formula; symmetry; system; functional; result; expt.
AlSb; F-43m; -; DFT (LDA); calculated smallest direct gap 1.349 eV; smallest direct gap = 2.22 eV (zincblende, 298 K, electroreflectance)
Ca4SnPbO8; P2/m; -3% biaxial strain in the (100) plane; PET-OMAD-S (machine-learned potential); mean atomic volume 12.7 A^3/atom; -